[DFT-r2SCAN] CrMn₂Pt in P4/mmm: electric field gradient Vzz at Pt = -1.66 ×10²¹ V/m², Pt quadrupolar asymmetry parameter ηQ = 0.00
[DFT-r2SCAN] SrIrIO₆ in P312: electric field gradient Vzz at Ir = 3.09 ×10²¹ V/m², Ir quadrupolar asymmetry parameter ηQ = 0.00
[DFT-r2SCAN] La8CoRh2Ir in P2/m: electric field gradient Vzz at Ir = 17.0 ×10²¹ V/m², Ir quadrupolar asymmetry parameter ηQ = 0.86, absolute value of the nuclear quadrupole coupling constant of iridium = 335 MHz, highest zero-field quadrupole resonance frequency of the Ir nuclei = 187 MHz
[DFT-r2SCAN] EuHgSn in P6₃mc: electric field gradient Vzz at Hg = 12.9 ×10²¹ V/m², Hg quadrupolar asymmetry parameter ηQ = 0.00
[r²SCAN+rVV10] Ti₂IrTe₆ in C2/m: electric field gradient Vzz at Ir = 10.3 ×10²¹ V/m², Ir quadrupolar asymmetry parameter ηQ = 0.17
[DFT-r2SCAN] K₃DyOs₂O₉ in P3̄m1: electric field gradient Vzz at Os = -1.30 ×10²¹ V/m², Os quadrupolar asymmetry parameter ηQ = 0.00, absolute value of the nuclear quadrupole coupling constant of osmium = 27.1 MHz, highest zero-field quadrupole resonance frequency of the Os nuclei = 13.6 MHz
[DFT-r2SCAN] SrAu₂Zn₆ in P4/mmm: electric field gradient Vzz at Au = -15.4 ×10²¹ V/m², Au quadrupolar asymmetry parameter ηQ = 0.00
[DFT-r2SCAN] HfTaIr in Pmmn: electric field gradient Vzz at Hf = -6.27 ×10²¹ V/m², Hf quadrupolar asymmetry parameter ηQ = 0.19, absolute value of the nuclear quadrupole coupling constant of hafnium = 511 MHz, highest zero-field quadrupole resonance frequency of the Hf nuclei = 109 MHz, Ta quadrupolar asymmetry parameter ηQ = 0.23
[DFT-r2SCAN] Ag₅Hg₄P₈Cl₅ in C2/m: electric field gradient Vzz at Hg = -67.1 ×10²¹ V/m², Hg quadrupolar asymmetry parameter ηQ = 0.04, absolute value of the nuclear quadrupole coupling constant of mercury = 628 MHz, highest zero-field quadrupole resonance frequency of the Hg nuclei = 314 MHz
[DFT-r2SCAN] Fe₄Pt₅Au in P4/mmm: electric field gradient Vzz at Au = 2.24 ×10²¹ V/m², Au quadrupolar asymmetry parameter ηQ = 0.00, absolute value of the nuclear quadrupole coupling constant of gold = 29.6 MHz, highest zero-field quadrupole resonance frequency of the Au nuclei = 14.8 MHz
[DFT-r2SCAN] LaPdAgAu in R3m: electric field gradient Vzz at Au = 18.2 ×10²¹ V/m², Au quadrupolar asymmetry parameter ηQ = 0.00
[DFT-r2SCAN] ScPtAg2 in I4/mmm: electric field gradient Vzz at Pt = -31.1 ×10²¹ V/m², Pt quadrupolar asymmetry parameter ηQ = 0.00
[DFT-r2SCAN] InIr₂O₆ in P2₁/m: electric field gradient Vzz at Ir = -25.4 ×10²¹ V/m², Ir quadrupolar asymmetry parameter ηQ = 0.45
[DFT-r2SCAN] BaLaSi₂ in Amm2: electric field gradient Vzz at Ba = 4.26 ×10²¹ V/m², Ba quadrupolar asymmetry parameter ηQ = 0.42, absolute value of the nuclear quadrupole coupling constant of barium = 24.3 MHz, highest zero-field quadrupole resonance frequency of the Ba nuclei = 12.5 MHz, electric field gradient Vzz at La = 7.56 ×10²¹ V/m², La quadrupolar asymmetry parameter ηQ = 0.80
[DFT-r2SCAN] Y₃RhIrPtZn₃ in P6̄: electric field gradient Vzz at Ir = 26.9 ×10²¹ V/m², Ir quadrupolar asymmetry parameter ηQ = 0.00
[DFT-r2SCAN] Pd₃PtZn in C2/c: electric field gradient Vzz at Pt = -4.58 ×10²¹ V/m², Pt quadrupolar asymmetry parameter ηQ = 0.34
[r²SCAN+rVV10] Hg₂Sb₃I in C2/c: electric field gradient Vzz at Hg = -52.5 ×10²¹ V/m², Hg quadrupolar asymmetry parameter ηQ = 0.17, absolute value of the nuclear quadrupole coupling constant of mercury = 492 MHz, highest zero-field quadrupole resonance frequency of the Hg nuclei = 247 MHz
[DFT-r2SCAN] Na3Sc2IrO6 in C2/m: electric field gradient Vzz at Ir = -5.96 ×10²¹ V/m², Ir quadrupolar asymmetry parameter ηQ = 0.04
[DFT-r2SCAN] Ta4IrC2 in Cmcm: electric field gradient Vzz at Ir = 31.1 ×10²¹ V/m², Ir quadrupolar asymmetry parameter ηQ = 0.41, absolute value of the nuclear quadrupole coupling constant of iridium = 613 MHz, highest zero-field quadrupole resonance frequency of the Ir nuclei = 315 MHz, C quadrupolar asymmetry parameter ηQ = 0.18
[DFT-r2SCAN] PdAu2Sn4 in C2/m: electric field gradient Vzz at Au = -11.8 ×10²¹ V/m², Au quadrupolar asymmetry parameter ηQ = 0.53
[DFT-r2SCAN] Nb₂Au in I4/mmm: electric field gradient Vzz at Au = -21.7 ×10²¹ V/m², Au quadrupolar asymmetry parameter ηQ = 0.00
[DFT-r2SCAN] Pd₆Cu₅Au in Cmmm: electric field gradient Vzz at Au = -0.72 ×10²¹ V/m², Au quadrupolar asymmetry parameter ηQ = 0.15, absolute value of the nuclear quadrupole coupling constant of gold = 9.51 MHz, highest zero-field quadrupole resonance frequency of the Au nuclei = 4.77 MHz
[DFT-r2SCAN] SrPt₄Sn₁₂ in Im3̄: electric field gradient Vzz at Pt = 4.70 ×10²¹ V/m², Pt quadrupolar asymmetry parameter ηQ = 0.00
[DFT-r2SCAN] Y₂Pt₄Ga₅ in Fmmm: electric field gradient Vzz at Pt = -8.37 ×10²¹ V/m², Pt quadrupolar asymmetry parameter ηQ = 0.17